crystal & space group & system & method & result \\
\hline
Hg$_7$MgS$_4$Se$_4$ & #156 & (11-20) plane strained biaxially by +2.4% & DFT (r2SCAN) & cell volume per atom 28.0 A^3/atom \\
LaInSe2 & Pm & - & PET-OMat-S (machine-learned potential) & formation energy from the elements -1.38 eV atom⁻¹ \\